First-principles data

Crystal, Space group, Theory, Remark, Mixing energy relative to Mg2C3 and Ca2C3 in the Pnnm structure [meV/atom]
monoclinic Ca3MgC6, #6, HSE06, doubtful: it includes the strain energy of another functional's geometry, 20.22
orthorhombic CaMgC3, #31, vdW-DF-cx, doubtful: it includes the strain energy of another functional's geometry, 10.08
monoclinic CaMg3C6, #6, HSE06, doubtful: it includes the strain energy of another functional's geometry, 25.67